TaSe4 [C2/c]; r²SCAN+rVV10; E_form -0.57 eV/atom